Simulation summary

The reaction P=O + HCl → P(Cl)-OH of one molecule with one P=O bond in PSG with a 1:8 P:Si atomic ratio (modeled as Si₃₂P₄O₇₄) (one typical 1.45 Å bond, attacked P center with r_P–O = 1.45/1.55/1.55/1.59 Å, O of P=O coordinated by 1 P) was studied in r2SCAN+rVV10 (remark: the glass is a bond-switching model; rough, as the saddle's unstable mode wasn't resolved), where its zero-point correction to the transition-state energy (relative to the free gas and the empty glass) equals 0.12 eV.